First-principles data

trigonal CaO2H2 (0001) grown on monoclinic BaBiO3 (20-1) was studied in r2SCAN+rVV10 with HSE06 band edges, where its valence offset (film less substrate) equals -3.04 eV and its conduction offset (film less substrate) equals 2.52 eV.
trigonal Se (10-10) grown on tetragonal GeO2 (101) was studied in r2SCAN+rVV10 with HSE06 band edges, where its valence offset (film less substrate) equals 2.27 eV and its conduction offset (film less substrate) equals 0.10 eV.